crystal; space group; case; theory; remark; result
Pt3Si; C2/m; Ag substituting for Pt (site 2 of 3), 1 in 24; optPBE-vdW; -; density of electronic states g(E) within roughly 0.4 eV on either side of the Fermi level 0.321 states/eV per atom
CaMgAg4; F-43m; Au substituting for Mg, 1 in 4; MS-B86bl; -; density of electronic states g(E) within roughly 0.4 eV on either side of the Fermi level 0.450 states/eV per atom
trigonal Cd3Hg3S4Te2; P3m1; I_{Te} center (site 1 of 2), 1 in 6; TM; -; calculated energy gap between occupied and unoccupied states 0.000 eV
ZrPtGe; Pnma; (001) surface, 7.7 Å film; PBEsol; -; surface energy 2.3 J/m²
tetragonal Cr-Cu-Al compound CrCuAl2; P4/mmm; Mn_{Cr} center, 1 in 8; r2SCAN+rVV10; doubtful; total magnetization of the cell 21.41 Bohr magnetons
LaBrI2; -; free-standing 2D crystal; SCAN+rVV10; -; VBM depth below vacuum 6.6 eV
tavorite LiFeSO4F; -; V_{Li}^{×} center, 32-atom cell; r2SCAN+rVV10; -; "calculated largest E_g near the Fermi energy 1.891 eV; calculated energy gap between occupied and unoccupied states 0.000 eV"
ordered Hg0.5Zn0.5S; -; (110)-oriented slab, about 8 Å thick (on the ordered crystal's own axes), with Te for the outermost S; PBEsol; -; VBM depth below vacuum 5.3 eV
rhombohedral CsBeBr3 (cesium beryllium bromide); R3m; V_{Br}^{×} center, 35-atom cell, from the pure elements; N12; doubtful: it includes the strain energy of another functional's geometry; ΔE_f 3.4 eV
orthorhombic CsNpCuS3 (cesium neptunium copper sulfide); Cmcm; Co_{Cu} center, 1 in 6; PBEsol; doubtful; "cell length a 3.902 angstrom; b 15.12 angstrom; c-axis lattice parameter 10.06 angstrom; average distance from the dopant site to its 4 nearest neighbors 2.230 angstrom; relative change in volume per atom -0.543 %"
tetragonal Ag2CuPS4; I-4; (1 0 0) slab, 5.5 Å film; HSE06; -; VBM depth below vacuum 6.2 eV
trigonal TiCu2F8 (titanium copper fluoride); P-3m1; -; PBEsol+DMFT; -; "maximum dynamically screened moment of a d shell in the paramagnetic state 0.982 Bohr magnetons; max. d-shell μ_inst 0.995 Bohr magnetons"
tetragonal Ta-Pd-Rh-Pt compound Ta6PdRhPt4; I4/mmm; -; PET-MAD-S 1.6 (machine-learned potential); -; formation energy from the elements -0.6 eV/atom
trigonal InNO2; P3121; -; PBEsol; -; V/N 15 Å^3/atom
tetragonal Bi2O2ClBr; P4mm; free-standing 2D crystal, 1 layer; HSE06@PBE; doubtful; electron affinity (EA) 4.5 eV
monoclinic HfPtSi (hafnium platinum silicide); P21/m; -; PET-OMat-S (machine-learned potential); -; bulk modulus K 187 GPa